1. amorphous Mg$_{21.7}$Al$_{17.4}$Si$_{4.3}$O$_{56.5}$: r2SCAN+rVV10 (remark: a learned potential made the glass) electronic dielectric constant 2.76, static dielectric constant 9.26
2. amorphous Si$_{25.7}$Zn$_{11.5}$O$_{62.8}$: r2SCAN+rVV10 (remark: a learned potential made the glass) electronic dielectric constant 2.46, static dielectric constant 5.73
3. amorphous germanium-arsenic-tellurium-selenium (24 at.% Ge, 31 at.% As, 8 at.% Te and 37 at.% Se): r2SCAN+rVV10 (remark: a learned potential made the glass) electronic dielectric constant 10.4, static dielectric constant 15.4
4. amorphous Si$_{29.3}$Mg$_{13.2}$O$_{28.7}$N$_{28.7}$: r2SCAN+rVV10 (remark: a learned potential made the glass) electronic dielectric constant 3.20, static dielectric constant 8.07
5. amorphous As20S40Se40: r2SCAN+rVV10 (remark: a learned potential made the glass) electronic dielectric constant 6.54, static dielectric constant 8.90
6. amorphous Al$_{29.9}$Zr$_{8.4}$O$_{61.7}$: r2SCAN+rVV10 (remark: a learned potential made the glass) electronic dielectric constant 3.29, static dielectric constant 12.9
7. amorphous Si$_{27.2}$Al$_{10}$O$_{49.6}$N$_{13.2}$: r2SCAN+rVV10 (remark: a learned potential made the glass) electronic dielectric constant 2.69, static dielectric constant 5.80
8. amorphous Si$_{17.4}$La$_{8.7}$Zr$_{8.7}$O$_{65.2}$: r2SCAN+rVV10 (remark: a learned potential made the glass) electronic dielectric constant 3.29, static dielectric constant 12.8
9. amorphous Ge29Sb18Se53: r2SCAN+rVV10 (remark: a learned potential made the glass) electronic dielectric constant 10.6, static dielectric constant 21.6
10. amorphous Si$_{0.437}$N$_{0.563}$:H (5 at.% H, 2.8 g/cm3): r2SCAN+rVV10 (remark: a learned potential made the glass) electronic dielectric constant 4.32, static dielectric constant 8.90
11. amorphous Si$_{0.603}$C$_{0.397}$:H (32 at.% H, 2.045 g/cm3): r2SCAN+rVV10 (remark: a learned potential made the glass; the alloy has partly unmixed) electronic dielectric constant 5.80, static dielectric constant 8.20
12. amorphous gallium-germanium-selenium (19 at.% Ga, 47 at.% Ge and 34 at.% Se): r2SCAN+rVV10 (remark: a learned potential made the glass) electronic dielectric constant 13.8, static dielectric constant 18.7
13. amorphous Si$_{32.5}$B$_{9.2}$O$_{17.5}$N$_{40.8}$: r2SCAN+rVV10 (remark: a learned potential made the glass) electronic dielectric constant 3.53, static dielectric constant 7.02
14. amorphous Ta$_{17.9}$Ge$_{9.6}$Al$_{3.4}$O$_{69.1}$: r2SCAN+rVV10 (remark: a learned potential made the glass) electronic dielectric constant 3.75, static dielectric constant 14.1
15. amorphous antimony-phosphorus-selenium (40 at.% Sb, 9 at.% P and 51 at.% Se): r2SCAN+rVV10 (remark: a learned potential made the glass) electronic dielectric constant 12.1, static dielectric constant 31.8
16. amorphous Ta$_{21.2}$Ge$_{1.5}$Te$_{7.2}$O$_{70.2}$: r2SCAN+rVV10 (remark: a learned potential made the glass) electronic dielectric constant 4.29, static dielectric constant 20.8
17. amorphous Si94Zr6 oxynitride with 93% N: r2SCAN+rVV10 (remark: a learned potential made the glass) electronic dielectric constant 4.26, static dielectric constant 9.18
18. amorphous Si$_{22.8}$Zr$_{8}$Zn$_{3.8}$O$_{65.4}$: r2SCAN+rVV10 (remark: a learned potential made the glass) electronic dielectric constant 2.75, static dielectric constant 7.11
19. amorphous Si$_{27.6}$Zr$_{7.2}$Al$_{5.2}$O$_{25.2}$N$_{34.8}$: r2SCAN+rVV10 (remark: a learned potential made the glass) electronic dielectric constant 3.88, static dielectric constant 9.78
20. amorphous germanium-antimony-sulfur (21 at.% Ge, 29 at.% Sb and 50 at.% S): r2SCAN+rVV10 (remark: a learned potential made the glass) electronic dielectric constant 9.52, static dielectric constant 18.7
21. amorphous Si61Ti18P14Zr7 oxide: r2SCAN+rVV10 (remark: a learned potential made the glass) electronic dielectric constant 2.63, static dielectric constant 5.89
22. amorphous La64Mg29Si7 oxide: r2SCAN+rVV10 (remark: a learned potential made the glass) electronic dielectric constant 3.93, static dielectric constant 22.7
23. amorphous Ti$_{24.1}$Al$_{6.8}$Nb$_{3.1}$O$_{66}$: r2SCAN+rVV10 (remark: a learned potential made the glass) electronic dielectric constant 5.10, static dielectric constant 25.5
24. amorphous In47Zn30Zr23 oxide: r2SCAN+rVV10 (remark: a learned potential made the glass) electronic dielectric constant 4.39, static dielectric constant 18.7